{"compound": "MgCoF6", "space_group": "R-3", "method": "r2SCAN+U", "vibrational free energy at 50 K [meV per atom]": 63, "vibrational free energy at 100 K [meV per atom]": 62, "vibrational free energy at 200 K [meV per atom]": 53, "vibrational free energy at 298 K [meV per atom]": 37, "vibrational free energy at 600 K [meV per atom]": -51, "vibrational free energy at 1000 K [meV per atom]": -222}
{"compound": "HgWO4", "space_group": "C2/c", "method": "DFT (r2SCAN)", "vibrational free energy at 50 K [meV per atom]": 65, "vibrational free energy at 100 K [meV per atom]": 62, "vibrational free energy at 200 K [meV per atom]": 48, "vibrational free energy at 298 K [meV per atom]": 26, "vibrational free energy at 600 K [meV per atom]": -76, "vibrational free energy at 1000 K [meV per atom]": -266}
{"compound": "FrGeCl3", "space_group": "R3m", "method": "r2SCAN+rVV10", "vibrational free energy at 50 K [meV per atom]": 19, "vibrational free energy at 100 K [meV per atom]": 10, "vibrational free energy at 200 K [meV per atom]": -22, "vibrational free energy at 298 K [meV per atom]": -65, "vibrational free energy at 600 K [meV per atom]": -241, "vibrational free energy at 1000 K [meV per atom]": -535}
{"compound": "Gd3SbO3", "space_group": "C2/m", "method": "DFT (r2SCAN)", "vibrational free energy at 50 K [meV per atom]": 41, "vibrational free energy at 100 K [meV per atom]": 38, "vibrational free energy at 200 K [meV per atom]": 20, "vibrational free energy at 298 K [meV per atom]": -6, "vibrational free energy at 600 K [meV per atom]": -129, "vibrational free energy at 1000 K [meV per atom]": -350}
{"compound": "PtGeS4", "space_group": "C2/m", "method": "r2SCAN+rVV10", "vibrational free energy at 50 K [meV per atom]": 46, "vibrational free energy at 100 K [meV per atom]": 44, "vibrational free energy at 200 K [meV per atom]": 32, "vibrational free energy at 298 K [meV per atom]": 11, "vibrational free energy at 600 K [meV per atom]": -95, "vibrational free energy at 1000 K [meV per atom]": -293}
{"compound": "Ba3Fe2TeO9", "space_group": "P63mc", "method": "r2SCAN+U", "vibrational free energy at 50 K [meV per atom]": 57, "vibrational free energy at 100 K [meV per atom]": 54, "vibrational free energy at 200 K [meV per atom]": 43, "vibrational free energy at 298 K [meV per atom]": 22, "vibrational free energy at 600 K [meV per atom]": -77, "vibrational free energy at 1000 K [meV per atom]": -266}
{"compound": "IrSn2", "space_group": "Fm-3m", "method": "DFT (r2SCAN)", "vibrational free energy at 50 K [meV per atom]": 22, "vibrational free energy at 100 K [meV per atom]": 16, "vibrational free energy at 200 K [meV per atom]": -9, "vibrational free energy at 298 K [meV per atom]": -45, "vibrational free energy at 600 K [meV per atom]": -202, "vibrational free energy at 1000 K [meV per atom]": -469}
{"compound": "Zr3SnO8", "space_group": "P-43m", "method": "DFT (r2SCAN)", "vibrational free energy at 50 K [meV per atom]": 69, "vibrational free energy at 100 K [meV per atom]": 68, "vibrational free energy at 200 K [meV per atom]": 60, "vibrational free energy at 298 K [meV per atom]": 44, "vibrational free energy at 600 K [meV per atom]": -38, "vibrational free energy at 1000 K [meV per atom]": -202}
{"compound": "HgGeTe", "space_group": "P3m1", "method": "r2SCAN+rVV10", "vibrational free energy at 50 K [meV per atom]": 13, "vibrational free energy at 100 K [meV per atom]": 3, "vibrational free energy at 200 K [meV per atom]": -32, "vibrational free energy at 298 K [meV per atom]": -80, "vibrational free energy at 600 K [meV per atom]": -269, "vibrational free energy at 1000 K [meV per atom]": -582}
{"compound": "LaMg3Sb3", "space_group": "R-3", "method": "r2SCAN+rVV10", "vibrational free energy at 50 K [meV per atom]": 27, "vibrational free energy at 100 K [meV per atom]": 22, "vibrational free energy at 200 K [meV per atom]": 0.0, "vibrational free energy at 298 K [meV per atom]": -34, "vibrational free energy at 600 K [meV per atom]": -179, "vibrational free energy at 1000 K [meV per atom]": -432}
{"compound": "ordered Mg0.5Zn0.5Te", "space_group": "Pmn21", "method": "r2SCAN+rVV10", "vibrational free energy at 50 K [meV per atom]": 25, "vibrational free energy at 100 K [meV per atom]": 19, "vibrational free energy at 200 K [meV per atom]": -5, "vibrational free energy at 298 K [meV per atom]": -41, "vibrational free energy at 600 K [meV per atom]": -195, "vibrational free energy at 1000 K [meV per atom]": -457}
{"compound": "La3Ga5HfO14", "space_group": "P321", "method": "DFT (r2SCAN)", "vibrational free energy at 50 K [meV per atom]": 63, "vibrational free energy at 100 K [meV per atom]": 61, "vibrational free energy at 200 K [meV per atom]": 50, "vibrational free energy at 298 K [meV per atom]": 32, "vibrational free energy at 600 K [meV per atom]": -62, "vibrational free energy at 1000 K [meV per atom]": -242}